Simulation summary

Cs2NaVO4 (P21/m); r2SCAN + spin-orbit coupling; valence-band spin splitting: 0.00 meV; coefficient α of the SOC-induced valence-band spin splitting: 0.00 eV Å; spin-splitting energy ΔE (CB): 0.00 meV; linear spin-splitting coefficient of the conduction band: 0.00 eV Å
ordered K1.5Na0.5Te (Ibam); r2SCAN+rVV10; hole effective mass along the c axis: 2.2 m₀; effective mass of holes in the a direction: 2.5 m₀
intermetallic Sr3Ag4Ga2 (C2/m); DFT-r2SCAN; reflectance trough wavelength: 610 nm; reflectivity at the dip: 63 %
ordered CaGa0.5Al0.5 (Cmcm); DFT-r2SCAN; elastic stiffness constant C44: 40.7 GPa; elastic stiffness constant C55: 19.5 GPa; elastic stiffness constant C66: 30.3 GPa
Ca2BiInO6 (calcium bismuth indium oxide) (P2_1/c); DFT-r2SCAN; indium 5p occupation number per atom: 0.7; occupied In 5p band center relative to the valence band maximum: -2.63 eV; oxygen 2p occupation number per atom: 5.1; occupied O 2p band center relative to the valence band maximum: -1.36 eV
Ca4Sb2S (I4/mmm); r2SCAN+rVV10 shifted to the HSE06 gap; n(E ⊥ c) at 589 nm: 3.76; refractive index n in the crystallographic c direction at λ = 589 nm: 3.18
intermetallic Ta2NiRh2 (Cmc2_1); DFT-r2SCAN; minimum tantalum–rhodium bond distance d_min: 2.56 Å; minimum tantalum–nickel bond distance d_min: 2.59 Å
(CH6N3)(BF4) (R3m); r2SCAN + spin-orbit coupling; valence-band spin splitting: 0.00 meV; spin-splitting energy ΔE (CB): 0.00 meV
ordered Mg2In2.5Al0.5 (P4/m); DFT-r2SCAN; DOS at EF: 0.38 per eV per atom
Na2HgPuO6 (sodium mercury plutonium oxide) (Pnnm); DFT-r2SCAN; DOS at EF with SOC: 0.42 per eV per atom
SrCo2(AsO4)2 (R-3); r2SCAN+U; effective mass of electrons: 0.41 m₀
C14H12Br4 (P-1); r2SCAN+rVV10; minimum carbon–hydrogen bond distance d_min: 1.08 Å; dNN(C–C): 1.38 Å; minimum carbon–bromine bond distance d_min: 2.00 Å
La2Rh4Sn3Sb (lanthanum rhodium tin antimonide) (P-4m2); DFT-r2SCAN; modulus of rigidity: 32.6 GPa; elastic modulus: 89.6 GPa; Poisson coefficient: 0.38; theoretical density: 8.87 g/cc; K: 120 GPa; universal elastic anisotropy (AU): 0.31
V3Cr13 (Amm2); DFT-r2SCAN; ρλ product along the least favorable axis: 14.8 ×10⁻¹⁶ Ω m²; transport spin polarization Pt: -14 %
intermetallic Sr2Pd4Ga3 (Cmce); DFT-r2SCAN; Re(ε) at 633 nm: -6.3; imaginary dielectric function ε2(633 nm): 14
GaTi5S8 (gallium titanium sulfide) (Cm); DFT-HSE06; magnitude of the largest Ti magnetic moment within atomic spheres: 0.69 μB